{"compound": "Ge7C", "space_group": "P3m1", "method": "PBEsol", "mass per unit volume [g cm⁻³]": 5.365, "average nearest-neighbour interatomic distance [Å]": 2.286, "lattice parameter a [Å]": 3.830, "lattice constant c [Å]": 12.68, "average nearest-neighbor distance at the 4-coordinate C site [Å]": 2.214}